Task: estimate the DD-r2SCAN result for a C dopant on an O site paired with a W dopant on a Hf site in monoclinic HfO$_2$ (lowest formation energy configuration for each q) (remark: the supercell may bias an open shell's anisotropy; not checked against measurements).
Answer: minimum eigenvalue of the elastic dipole tensor P(q = -2), electron chemical potential at the VBM (positive for a defect that expands the host) 1.7 eV, P$_2$ (principal elastic dipole components ordered P$_1$ ≤ P$_2$ ≤ P$_3$, positive = expansive), q = -2, E$_F$ = E$_{VBM}$ 4.6 eV and highest elastic dipole principal value for the defect with charge -2, Fermi level at the top of the valence band (expansion positive) 14.6 eV

Q: What does DD-r2SCAN give for an As dopant on a N site paired with a Be dopant on a Ga site in GaN (lowest formation energy configuration for each q) (remark: not checked against measurements)?
A: The minimum principal component of the elastic dipole tensor for q = 0 (positive = expansive) is 9.7 eV, the P$_2$ (q = 0), elastic dipole tensor eigenvalue with P$_1$ ≤ P$_2$ ≤ P$_3$ (positive for expansion) is 11.4 eV and the largest principal value of the elastic dipole tensor in charge state 0 (positive for lattice expansion) is 12.9 eV.

Q: What does r2SCAN meta-GGA give for a Ga dopant on a Si site paired with a C interstitial in 4H-CSi (lowest formation energy configuration for each q) (remark: not checked against measurements)?
A: The minimum eigenvalue of the elastic dipole tensor P(q = -1), electron chemical potential at the VBM (positive for a defect that expands the host) is 12.9 eV, the P$_2$ (principal elastic dipole components ordered P$_1$ ≤ P$_2$ ≤ P$_3$, positive = expansive), q = -1, E$_F$ = E$_{VBM}$ is 21.2 eV and the highest elastic dipole principal value for the defect with charge -1, Fermi level at the top of the valence band (expansion positive) is 30.3 eV.

Task: estimate the HSE06 hybrid DFT result for an interstitial Ta atom in α-Al$_2$O$_3$ (most stable configuration on the diffusion path) (remark: a rival form or path lies close; the supercell may bias an open shell's anisotropy; not checked against measurements).
Answer: minimum eigenvalue of the elastic dipole tensor P(q = +2), electron chemical potential at the VBM (positive for a defect that expands the host) 29.7 eV, P$_2$ (principal elastic dipole components ordered P$_1$ ≤ P$_2$ ≤ P$_3$, positive = expansive), q = +2, E$_F$ = E$_{VBM}$ 32.6 eV and highest elastic dipole principal value for the defect with charge +2, Fermi level at the top of the valence band (expansion positive) 49.6 eV

Q: What does HSE06 hybrid DFT give for a C dopant on a P site paired with a P vacancy defect in InP (lowest formation energy configuration for each q)?
A: The minimum eigenvalue of the elastic dipole tensor P(q = +2), electron chemical potential at the VBM (positive for a defect that expands the host) is 0.4 eV, the P$_2$ (principal elastic dipole components ordered P$_1$ ≤ P$_2$ ≤ P$_3$, positive = expansive), q = +2, E$_F$ = E$_{VBM}$ is 0.5 eV and the highest elastic dipole principal value for the defect with charge +2, Fermi level at the top of the valence band (expansion positive) is 3.1 eV.

Task: estimate the HSE06 hybrid DFT result for a Zr dopant on an Y site paired with a Zr dopant on an Y site in cubic O$_3$Y$_2$ (lowest formation energy configuration for each q) (remark: the pair may not be bound; not checked against measurements).
Answer: minimum eigenvalue of the elastic dipole tensor P(q = +2), electron chemical potential at the VBM (positive for a defect that expands the host) -14.6 eV, P$_2$ (principal elastic dipole components ordered P$_1$ ≤ P$_2$ ≤ P$_3$, positive = expansive), q = +2, E$_F$ = E$_{VBM}$ -12.9 eV and highest elastic dipole principal value for the defect with charge +2, Fermi level at the top of the valence band (expansion positive) -11.4 eV

Q: What does r2SCAN meta-GGA give for a Sn dopant on a Ga site paired with an As vacancy defect in AsGa (lowest formation energy configuration for each q)?
A: The minimum principal component of the elastic dipole tensor for q = 0 (positive = expansive) is -11.1 eV, the P$_2$ (q = 0), elastic dipole tensor eigenvalue with P$_1$ ≤ P$_2$ ≤ P$_3$ (positive for expansion) is -3.1 eV and the largest principal value of the elastic dipole tensor in charge state 0 (positive for lattice expansion) is 3.5 eV.

Q: What does DD-r2SCAN give for As on Si's site next to C on O's site in alpha-quartz SiO2 (P3221) (in its lowest form at each charge) (remark: not checked against measurements)?
A: The minimum eigenvalue of the elastic dipole tensor P(q = -1), electron chemical potential at the VBM (positive for a defect that expands the host) is -3.0 eV, the P$_2$ (principal elastic dipole components ordered P$_1$ ≤ P$_2$ ≤ P$_3$, positive = expansive), q = -1, E$_F$ = E$_{VBM}$ is 6.9 eV and the highest elastic dipole principal value for the defect with charge -1, Fermi level at the top of the valence band (expansion positive) is 18.4 eV.